In₃ScBi₂Sb₂Te₁₂, nanosheet by PET-MAD-S 1.6 (machine-learned potential) => formation energy -0.42 eV per atom
tetragonal Cu₄KS₃ [P4/mmm, no. 123], substitutional P impurity at the S site (8-fold site), substitution level 1/12 by rSCAN => density of states within about 0.4 eV of the Fermi level 0.386 states/eV per atom
monoclinic ZnMg₂O₃ [P2/m, no. 10], substitutional Li impurity at the Zn site, substitution level 1/8 by r2SCAN+rVV10 => net spin moment of the cell 1 μB, largest spin moment on one atom 0.085 μB
orthorhombic VTaN₂ [Amm2, no. 38] by r2SCAN+rVV10 (remark: doubtful: it includes the strain energy of another functional's geometry) => formation energy -1.40 eV per atom
RhCuAl6 [P4/mmm], Sn substituting for Al (next to 9 Al and 4 Rh), 1 in 24 by DFT-PBEsol => lattice constant a 2.817 Å, lattice constant c 15.29 Å, mean distance from the doped site to its 13 nearest neighbours 2.871 Å, change in volume per atom 1.452 %
(10-10) 4H-SiC surface [P6₃mc, no. 186], 10.7 Å layer with hydrogen surface passivation by HSE06@PBE => ionization potential 5.59 eV
trigonal Al₄Se₃S [P3m1, no. 156], substitutional Ge impurity at the Al site (site 3 of 4), substitution level 1/16 by HSEsol => theoretical widest gap near the Fermi level 1.314 eV, theoretical gap between filled and empty levels 0.000 eV
tetragonal SnPbO₂ [P4mm, no. 99], nanosheet, number of layers: 3 by rev-vdW-DF2 => mean distance to the nearest neighbour 2.278 Å, height between the outermost atoms 12.53 Å, mean spacing of the layers 5.073 Å